Simulation summary

DFT-PBEsol run on Ti3NbN in Pm-3m, neutral Nb interstitial, 35-atom cell finished: density of states N(E) averaged over approximately EF ± 0.4 eV = 0.814 states/eV per atom
vdW-DF-cx run on orthorhombic Mg₅Rh₆Sn in Cmmm, #65, (010) slab, 6.6 Å slab finished: work function φ = 4.45 eV
HISS run on Ir4Rh4Ni, (110) film, about 11 Å thick (on the ordered crystal's own axes), with Pt for the outermost Ir finished: density of states N(E) averaged over approximately EF ± 0.2 eV = 0.811 states/eV per atom
OFR2 run on trigonal Zr₄Sb₂AsP in P-3m1, #164, neutral Sb vacancy defect (Vac_Sb), calculated in a cell of 32 atoms finished: density of states N(E) averaged over approximately EF ± 0.4 eV = 0.426 states/eV per atom
DFT (LDA) run on tetragonal NpIr₂Si₂ in P4/nmm, #129 (remark: not the ground state) finished: total magnetic moment per atom = 0.69 μ_B/atom
optB88-vdW run on monoclinic Au₄Cu₃Zn in C2/m, #12 finished: density of states N(E) averaged over approximately EF ± 0.4 eV = 0.287 states/eV per atom
DFT-r2SCAN run on CrO2 in Pnma, S substituting for O (site 2 of 2), 6.25% S finished: unit-cell parameter a = 9.306 Å, b lattice parameter = 2.920 Å, lattice parameter c = 4.715 Å, average bond length at the dopant site (3 nearest neighbors) = 2.329 Å, volumetric strain based on volume per atom = 2.576 %
TM run on orthorhombic NbRuCoAg in Pmmm, #47, substitutional Au on the Co site (Au_Co), 1 out of 8 finished: density of states N(E) averaged over approximately EF ± 0.4 eV = 0.597 states/eV per atom, spin polarization near EF = -33.44 %, total magnetic moment per cell = 5.496 Bohr magnetons, largest atomic spin magnetic moment = 1.329 Bohr magnetons
HSEsol run on trigonal Ru₄IrNi₂ in P3m1, #156, substitutional Pt on the Ru site (Pt_Ru) (site 5 of 8), 4.17% Pt substitution finished: density of states N(E) averaged over approximately EF ± 0.4 eV = 0.672 states/eV per atom
r2SCAN+SOC run on HfZr2 in P6/mmm, (11-20) surface, 9.9 Å film finished: work function φ = 4.27 eV
DFT-r2SCAN run on rhombohedral Sn₃PO₄F₃ in R3, #146, substitutional Si on the P site (Si_P), 1 out of 4 finished: unit-cell parameter a = 11.85 Å, lattice parameter c = 4.612 Å, average bond length at the dopant site (4 nearest neighbors) = 1.632 Å, volumetric strain based on volume per atom = -2.311 %
DFT-HSE06 run on MnAlGe in Pnma finished: calculated smallest valence-to-conduction band gap at the same k-point = 1.979 eV
LAK run on tetragonal LaTi₂O₆ in I-42m, #121 finished: density of states N(E) averaged over approximately EF ± 0.4 eV = 0.493 states/eV per atom
r2SCANh run on orthorhombic Cd₄SSe₃ in Amm2, #38 finished: calculated largest eigenvalue gap in the neighborhood of the Fermi level = 1.621 eV, calculated gap between the highest occupied and lowest unoccupied levels = 1.621 eV
DFT-PBEsol run on W2CoNi4Cu in P4/mmm finished: unit-cell parameter a = 3.600 Å, lattice parameter c = 7.232 Å, mass per unit volume = 12.84 g/cm³, mean nearest-neighbour distance = 2.543 Å, mean bond length at the W site for 12-fold coordination = 2.549 Å
DFT-PBEsol run on Pb4SnS5 in C2/m, (010) surface, 6.2 Å film finished: E_surf = 0.58 J m⁻²